Computed values

wurtzite Zn0.67Mg0.33O with Ca on 8.33% of the cation sites, stress-free, one quasi-random Zn28Mg16Ca4O48 cell; DFT-PBEsol (remark: the same calculation in r2SCAN+rVV10 missed its lab check); optical permittivity perpendicular to c: 3.97; optical permittivity along c: 4.05
V_O in a-Ga2O3, 180-atom sample no. 6; DD-PBE0 (remark: a learned potential made the glass; not checked against measurements; corrected for the glass's own relaxation); transition level below conduction band (+2/0, between each charge's most stable site): 0.66 eV
a-In–Ga–Zn–O with cation ratio In:Ga:Zn = 1:2:1, H atom (neighbours In at 1.78 Å (which has 4 O); nearest O at 2.58 and 2.73 Å) at interstitial H (charge -1; as H on metal; nearest metals In at 1.8 Å, In at 2.6 Å, In at 3.2 Å, In at 3.4 Å and Ga at 3.4 Å); LAK on r²SCAN geometries (remark: such values missed their lab check, which had only other elements; a learned potential made the glass; usually not the lowest form at this charge); quadrupole coupling C_Q of ²H: 0.050 MHz; field-gradient asymmetry η: 0.10
HF adsorbed on chlorinated α-Al2O3(0001), with 5.1 terminal Cl and 5.1 bridging OH per nm², coverage 0.73 per nm², intact; HSE06-D3//r²SCAN+rVV10 (remark: not checked against measurements); adsorption energy (negative if bound): -0.42 eV
V_O in low-density a-InGaZnO4 (5.53 g/cm³), Fermi level at the conduction band minimum, against ½O2; HISS (remark: a learned potential made the glass; not checked against measurements; some of its traps are shallow in r2SCAN, and may ionise in a larger cell); standard deviation over sites of the formation energy (charge 0): 0.52 eV
the gas-phase oxygen transfer Ru(PhEt) + N2O → RuO(PhEt) + N2, PhEt: ethylbenzene; PW6B95-D3(BJ)//ωB97X-D3(BJ) (ωB97X-V for some structures) (remark: the same calculation in ωB97M-V missed its lab check on activation energies; a lower saddle may exist); transition-state enthalpy at 298 K (relative to the separated reactants, triplet path, step 1 of 2): -19.0 kJ/mol
gas-phase reaction Sb(NEt2)3 + NH3 → Sb(NH2)(NEt2)2 + HNEt2; PBE0-D3(BJ); magnitude of the transition state's imaginary frequency: 1028 cm-1; N-H distance in the transition state (breaking bond): 1.383 Å; Sb-N distance in the transition state (breaking bond): 2.225 Å; N-H distance in the transition state (forming bond): 1.205 Å; Sb-N distance in the transition state (forming bond): 2.457 Å
Y3Ni6Al2 [Im-3m], r2SCAN structure; LAK; product ρλ of resistivity and mean free path (constant mean free path): 27.8 ×10⁻¹⁶ Ω m²
Σ5 (110)/(7-10)[001] asymmetric tilt grain boundary in rock-salt TiN; DFT-r2SCAN (remark: not checked against measurements); work of cleaving the perfect crystal on the boundary's planes: 4.69 J/m²
amorphous In-Ga-O with In:Ga = 1:1, Ga atom (bonded to 5 O at 1.87 to 1.99 Å), defect-free, quenched sample 3; r²SCAN with semicore states (remark: such values missed their lab check; a learned potential made the glass); quadrupole coupling C_Q of ⁷¹Ga: 12.2 MHz
monoclinic zirconia [P21/c], vacancy on the Zr sublattice, charge -3, spin 1/2, about C1 symmetry, nucleus: O with 4 Zr at 2.18 to 2.30 Å and 1 O at 2.20 Å, 2.2 Å from the atom with the most spin; DFT-HSE06 (remark: this charge is never the stable one); principal ¹⁷O hyperfine value (smallest in size): -23.8 MHz; principal ¹⁷O hyperfine value (middle in size): -24.4 MHz; principal ¹⁷O hyperfine value (largest in size): -125 MHz; core-polarization part of the isotropic ¹⁷O hyperfine coupling: 28.5 MHz
Mo(110)/a-Al2O3/Mo(110) stack with 6.2 additional O atoms per nm², interface 1; LAK (remark: one small model of the interface; the same calculation in HSE06 failed its lab check); electron barrier from the Fermi level to the oxide's CBM: 1.50 eV